DFT results

At the DFT (r2SCAN) level, Al2Re2GeSi in No. 99 shows a V/N of 13.9 Å3/atom.

According to DFT (r2SCAN), Hg2Ag5CuPd8 in No. 139 has a ΔHf of -0.12 eV atom⁻¹.

At the DFT (r2SCAN) level, TaZrBa2O6 in No. 225 shows a V/N of 14.3 Å3/atom.

According to r2SCAN+rVV10, a (210) slab of MgCaCs2F6 in No. 221 has a specific surface energy of 0.74 J/m^2.

At the DFT (r2SCAN) level, AlZr6Te in No. 63 shows a density ρ of 6.64 g/cm³, an energy relative to competing phases of 65 meV per atom, a crystal binding energy relative to isolated atoms of 5.38 eV atom⁻¹ and a DOS(EF) of 0.84 per eV per atom.

At the an optimally tuned hybrid (PBE-based) level, NbXeF7 in No. 14 shows a tuned percentage of short-range HF exchange of 62.2 % and a quadratic spread of the Wannier function used to tune the functional of 3.30 Å².

At the DFT (r2SCAN) level, Hf2BaN3 in No. 194 shows a density ρ of 10.52 g/cm³, an energy relative to competing phases of 117 meV per atom, a crystal binding energy relative to isolated atoms of 6.43 eV atom⁻¹ and a DOS(EF) of 0.19 per eV per atom.

According to r2SCAN+rVV10, PdSeS in P21/c has a magnetic moment per atom of 0.00 μB/atom.

At the DFT (r2SCAN) level, AlAc3Se6 in No. 36 shows an elastic shear modulus of 19 GPa and a Young's modulus (Y) of 50 GPa.

According to hybrid DFT (HSE06), Na2ScInS4 in P2/m has a computed band-gap energy of 2.33 eV.

According to DFT (r2SCAN), a (310) slab of ScMn3N4 in No. 221 has a specific surface energy of 1.41 J/m^2.

According to DFT (r2SCAN), Sc2BO in Cmcm has a ΔHf of -1.87 eV atom⁻¹.